DFT results

Compound & Theory & Remark & Perpendicular height of the F atom above the sheet's outermost atomic plane for q = 0 [Å] & Bader charge on F (q = 0) [e] & Total magnetic moment (spin only) in charge state -1 [μ_B] & Shortest F–Sn bond length, charge state -1 [Å] & Perpendicular height of the F atom above the sheet's outermost atomic plane for q = -1 [Å] & Bader charge on F (q = -1) [e] \\
\hline
single-atom F adsorbate on free-standing puckered SnSe monolayer & DFT-HSE06 & such sites, shapes and spins missed their lab check & 1.91 & -0.75 & 0.0 & 1.99 & 2.38 & -0.79 \\